Simulation summary

With r2SCAN+rVV10, we obtain for AsAuO2 in C2, No. 5 (T = 300 K) a median mean free path of heat carriers of 14 nm, a median group velocity vg of the heat carriers of 1.6 km s⁻¹ and a κ-weighted median phonon relaxation time of 9.9 ps.
Calculations on BCuS2 in P2_1, No. 4 with r2SCAN yield a convex hull distance ΔE_hull of 68 meV atom⁻¹, an energy of cohesion of 4.38 eV per atom and a density of 3.64 g/cm³.
Calculations on Ag2BeGeSe4 in I-4 with HSE06+SOC yield a 900 K conductivity-to-relaxation-time ratio (undoped) of 0.00019 ×10¹⁸ per Ω m s.
With r2SCAN, we obtain for ordered Hf0.5Zr0.5O2 in I4_1md, No. 109 a dominant Raman mode frequency of 307 cm⁻¹, a percent area of the most intense Raman band of 52, a Raman efficiency dS/dΩ of the most intense line of 300 ×10⁻⁹ per cm per sr, a Raman scattering efficiency integrated over the whole spectrum of 570 ×10⁻⁹ per cm per sr and an isotropic average of the electronic dielectric tensor of 4.91.
With HSE06+SOC, we obtain for p-type conduction in Ag2HgS2SnTe2 in Fmm2, No. 42 a Seebeck coefficient at 600 K and a carrier concentration of 1e+18 cm⁻³ of 35 μV/K, a Seebeck coefficient at 600 K and a carrier concentration of 1e+19 cm⁻³ of 414 μV/K, a Seebeck coefficient at 600 K and a carrier concentration of 1e+20 cm⁻³ of 261 μV/K and a Seebeck coefficient at 600 K and a carrier concentration of 1e+21 cm⁻³ of 90 μV/K.
Calculations on p-type conduction in elpasolite BiCs2F6Na in Fm-3m, No. 225 with r2SCAN+SOC (remark: The holes are so heavy that they may hop rather than move in bands, which the calculation assumes) yield a maximum power factor divided by relaxation time at 300 K of 17 ×10¹⁰ W/(m K² s), a maximum power factor divided by relaxation time at 600 K of 19 ×10¹⁰ W/(m K² s) and a maximum power factor divided by relaxation time at 900 K of 18 ×10¹⁰ W/(m K² s).
Calculations on AgAlSnTe4 in I-4 with r2SCAN+rVV10 yield a mean Ag on-site force constant of 50 N/m, a mean Al on-site force constant of 130 N/m, a mean Sn on-site force constant of 151 N/m and a mean Te on-site force constant of 102 N/m.
Calculations on p-type conduction in CdSeTe4Zn4 in Imm2, No. 44 with r2SCAN+SOC yield a maximum power factor divided by relaxation time at 300 K of 5.7 ×10¹⁰ W/(m K² s), a maximum power factor divided by relaxation time at 600 K of 15 ×10¹⁰ W/(m K² s) and a maximum power factor divided by relaxation time at 900 K of 26 ×10¹⁰ W/(m K² s).
Calculations on stannite-type Ag2FeS4Sn with r2SCAN yield a first moment of the normalized silver partial phonon density of states of 69 cm⁻¹, a first moment of the normalized iron partial phonon density of states of 173 cm⁻¹, a first moment of the normalized tin partial phonon density of states of 137 cm⁻¹ and a first moment of the normalized sulfur partial phonon density of states of 243 cm⁻¹.
Calculations on AgLaS2SrTe in Cmcm, No. 63 with r2SCAN+rVV10 (remark: has imaginary modes; without LO-TO splitting) yield a highest phonon wavenumber at q = 0 (without LO–TO splitting) of 255 cm⁻¹.
Calculations on electrons in the conduction band of niobium titanium phosphate in R3c, No. 161 with r2SCAN+SOC (remark: The electrons are so heavy that they may hop rather than move in bands, which the calculation assumes) yield a Seebeck coefficient at 600 K and a carrier concentration of 1e+18 cm⁻³ of -810 μV/K, a Seebeck coefficient at 600 K and a carrier concentration of 1e+19 cm⁻³ of -612 μV/K, a Seebeck coefficient at 600 K and a carrier concentration of 1e+20 cm⁻³ of -413 μV/K and a Seebeck coefficient at 600 K and a carrier concentration of 1e+21 cm⁻³ of -216 μV/K.
Calculations on Laves phase Bi2K with r2SCAN+rVV10 yield a mean K on-site force constant of 20 N/m and a mean Bi on-site force constant of 45 N/m.
With r2SCAN, we obtain for Nd(HCO2)3 in R3m an effective e33 along the optimum direction of 0.36 C/m2, a largest longitudinal piezoelectric charge coefficient of 5.7 pC/N, a highest shear-mode piezoelectric charge coefficient of 11.0 pC/N, a magnitude of the hydrostatic piezoelectric coefficient dh of 2.4 pC/N, a maximum longitudinal piezoelectric voltage coefficient of 89.3 mV m/N and a max. thickness-mode k² of 2.0 %.
With r2SCAN, we obtain for LiBeAs (lithium beryllium arsenide) in P4/nmm, No. 129 an rms displacement of Li along c at 298 K of 0.128 Å, a root mean square atomic displacement (Li, ⊥ c, 298 K) of 0.153 Å, an rms displacement of Be along c at 298 K of 0.102 Å, a root mean square atomic displacement (Be, ⊥ c, 298 K) of 0.101 Å, an rms displacement of As along c at 298 K of 0.084 Å and a root mean square atomic displacement (As, ⊥ c, 298 K) of 0.084 Å.
With r2SCAN, we obtain for Ti4C3 (titanium carbide) in C2/m, No. 12 a median phonon energy weighted by contribution to the resistivity at 77 K of 29 meV.
With r2SCAN+U, we obtain for FeAlF6 (iron aluminum fluoride) in R-3, No. 148 (T = 600 K) an a-axis lattice thermal conductivity of a single 100 nm grain of 3.5 W/m·K, a κL along b in a single 100 nm grain of 3.5 W/m·K and a κL ∥ c (within one 100 nm grain) of 4.6 W/m·K.